DFT results

1. Cs2PdAu2 in Cmcm, (010) slab: r2SCAN+rVV10 surface energy σ 0.32 J/m2
2. CsBaBiTeO6 in F-43m, (210) surface: r2SCAN surface energy σ 0.70 J/m2
3. MgPd2Ga in Fm-3m, (331) slab: r2SCAN surface energy σ 1.23 J/m2
4. Sc3BO2 in P6_3/mmc, (21-30) slab: r2SCAN (remark: perhaps lowered by a distortion) surface energy σ 0.48 J/m2
5. Cs2KYH6 in R-3m, (01-12) slab: r2SCAN surface energy σ 0.17 J/m2
6. FrIr2B2 in I4/mmm, (001) surface: r2SCAN+rVV10 surface energy σ 0.40 J/m2
7. Ru3Ir in P63/mmc, (20-21) surface: r2SCAN surface energy σ 3.13 J/m2
8. Hf2TaGe2 in P4/mbm, (111) slab: r2SCAN surface energy σ 2.13 J/m2
9. Ni2CuSi in Fm-3m, (211) surface, no spin: r2SCAN surface energy σ 2.00 J/m2
10. antimony sulfobromide (SbSBr) in Pnma, (103) slab: r2SCAN+rVV10 surface energy σ 0.27 J/m2
11. NaTh2S3 in P-3m1, (0001) slab, a different cut: r2SCAN surface energy σ 0.59 J/m2
12. Ta3WNi2 in Fmm2, (021) slab, non-spin-polarized: r2SCAN surface energy σ 3.18 J/m2
13. BiSe2 in P-3m1, (02-21) surface: r2SCAN+rVV10 surface energy σ 0.22 J/m2
14. Ag12TcAs3Se16 in Cm, (10-1) slab: r2SCAN+rVV10 (remark: perhaps lowered by a distortion) surface energy σ 0.36 J/m2
15. RaCu2ThS4 in C2/m, (001) surface: r2SCAN (remark: may be polar) surface energy σ 0.99 J/m2
16. TiTaB3 in Cmcm, (150) slab: r2SCAN surface energy σ 3.56 J/m2